First-principles data

Task: estimate the RPBE//rev-vdW-DF2 result for cleavage of hydrogen from surface-bound CHCHNH2, with CHCHNH and H both staying adsorbed, on NiAl(100) terminated by aluminum (remark: not checked against measurements).
Answer: reaction energy with each species adsorbed separately -0.38 eV

Q: What does rev-vdW-DF2 on r2SCAN+rVV10 geometries give for the reaction Si-C + H2 → Si-H + H-C of one molecule with one Si-C bond in hydrogenated amorphous silicon carbonitride (SiCN:H) with 21% H (modelled as Si46N32C26H28) (lowest found in a search over such bonds) (remark: the same calculation in r2SCAN+rVV10 missed its lab check on reaction energies; the glass is a bond-switching model; this glass's gap and easiest reactions may be those of defects)?
A: The energy change on reaction, starting from the free gas and the gas-free glass (negative when favoured) is -1.28 eV.